Calculations on Al4GaB3N8 in P3m1, No. 156 with r²SCAN+D3(BJ) yield an effective mass of electrons of 0.88 m₀. Calculations on ordered Mg0.5Zn0.5Se in P3m1, No. 156 (+3% uniaxial strain along [0001]) with vdW-DF-C09 yield an effective mass of electrons of 0.13 m₀. Calculations on KF5 in I41/amd, No. 141 with r2SCAN yield an effective mass of electrons of 0.47 m₀. With GLLB-SC, we obtain for CdClI in P21/m, No. 11 (+3.6% uniaxial strain along [001], other dimensions held) an effective mass of electrons of 0.39 m₀. With r²SCAN+D3(BJ), we obtain for SbOBr in P4/nmm (+4.5% biaxial strain in the (001) plane) an effective mass of electrons of 0.34 m₀. With r2SCAN, we obtain for C12H12N2Te2 in P-1, No. 2 (at 4 GPa) an effective mass of electrons of 0.81 m₀. Calculations on Sr2Ca2Sb2Se in I4/mmm (on the lattice of Sr2Ca2Sb2S) with BEEF-vdW yield an effective mass of electrons of 0.28 m₀. With GLLB-SC, we obtain for ZnCd2Mg3S6 in P-4m2, No. 115 an effective mass of electrons of 0.26 m₀. Calculations on C12H4Cl4S4 in P21/c, No. 14 with HSE06+D3(BJ) yield an effective mass of electrons of 7.83 m₀. Calculations on PbCsSb in P63mc, No. 186 with TPSS yield an effective mass of electrons of 0.22 m₀. With TASK, we obtain for Sc2MgSiO6 in R-3, No. 148 an effective mass of electrons of 2.57 m₀. Calculations on ZnCd2PbSe4 in P1, No. 1 with LDA (remark: doubtful) yield an effective mass of electrons of 0.24 m₀. Calculations on HgCd6S7 in R3m, No. 160 with PBEsol yield an effective mass of electrons of 0.08 m₀. Calculations on CCl2F3I in Cmce with LDA (remark: doubtful) yield an effective mass of electrons of 3.17 m₀. With HSE06, we obtain for alpha-quartz germanium oxide (-1% uniaxial strain along [0001]) an effective mass of electrons of 0.42 m₀. With HSE06, we obtain for AsGaO2S in P4mm, No. 99 an effective mass of electrons of 0.26 m₀. With r²SCAN+rVV10, we obtain for LiYTi2O6 in R3 (on the lattice of LiScTi2O6) (remark: doubtful) an effective mass of electrons of 2.29 m₀. With HSE06+D3(BJ), we obtain for C2H4Se2 in Pna21, No. 33 an effective mass of electrons of 2.09 m₀. With r²SCAN+D3(BJ)-ATM, we obtain for C18H14O2S2 in P-1 (at 4 GPa) (remark: doubtful) an effective mass of electrons of 0.91 m₀. With LDA, we obtain for AgF2H in R-3m, No. 166 (+2% biaxial strain in the (0001) plane, other dimensions held) an effective mass of electrons of 0.55 m₀. With LDA, we obtain for C16H11N3 in P-1, No. 2 (at 2 GPa) (remark: doubtful) an effective mass of electrons of 4.75 m₀. With rMGGAC, we obtain for Hg3BeS4 in P-43m, No. 215 (at 1 GPa) an effective mass of electrons of 0.17 m₀. Calculations on Al4CdSb4Se in R3m, No. 160 (-2.4% uniaxial strain along [11-20]) with r2SCAN yield an effective mass of electrons of 0.15 m₀. With r2SCAN, we obtain for Al2GaAs3 in P3m1, No. 156 (+3.6% biaxial strain in the (0001) plane, other dimensions held) an effective mass of electrons of 0.08 m₀. With r2SCAN, we obtain for CsH5P2O8 in P-1, No. 2 (+3% biaxial strain in the (100) plane) an effective mass of electrons of 0.51 m₀. With PBEsol, we obtain for TiPbAs2O8 in C2/m, No. 12 an effective mass of electrons of 1.09 m₀. With r2SCAN, we obtain for tantalum dioxide in I41/a, No. 88 (+1.5% shear strain between [110] and [001]) an effective mass of electrons of 1.41 m₀. With LDA, we obtain for AlCdNO in Pmc21, No. 26 (on the lattice of ZnAlNO) an effective mass of electrons of 0.26 m₀. With r2SCAN, we obtain for Sr2TiO3F2 in P4/nmm an effective mass of electrons of 0.90 m₀. Calculations on hexagonal lithium peroxide (-1.5% uniaxial strain along [1-100]) with GLLB-SC yield an effective mass of electrons of 0.99 m₀. With LAK, we obtain for C4H6O2 in Fdd2 an effective mass of electrons of 1.60 m₀. With r2SCAN, we obtain for InAl4As4Sb in I-4m2 an effective mass of electrons of 0.14 m₀.